Computed values

WPt12 (Im-3) by OFR2 → density of electronic states g(E) within roughly 0.4 eV on either side of the Fermi level 1.091 states/eV per atom
PdNi3B2 (Fmm2), neutral Pd-on-Ni antisite (site 2 of 2), 36-atom cell by r2SCAN-L → density of electronic states g(E) within roughly 0.4 eV on either side of the Fermi level 0.579 states/eV per atom
tetragonal Al4AuPt3La2 (P-4m2), neutral vacant Pt site (Va_Pt) (5-fold site), 40-atom host supercell by r2SCAN+SOC → density of electronic states g(E) within roughly 0.4 eV on either side of the Fermi level 0.610 states/eV per atom
rhombohedral ZnAu2PtBa6 (R3), neutral Zn-on-Au antisite defect (Zn_Au) (next to 1 Zn), 30-atom host supercell by vdW-DF2 → density of electronic states g(E) within roughly 0.4 eV on either side of the Fermi level 0.861 states/eV per atom